Simulation summary

K2BaSrI6 [C2/m]
functional: PET-OMat-S (machine-learned potential)
formation energy: -1.77 eV atom⁻¹

Ti4WCu3 [P4/mmm]
functional: DFT (PBEsol)
formation energy: -0.06 eV atom⁻¹

Sc3SbBi2 [P-3m1]
functional: OFR2
formation energy: -0.88 eV atom⁻¹

Sc2Ni2Te [P-6m2]
functional: DFT (PBEsol)
formation energy: -0.68 eV atom⁻¹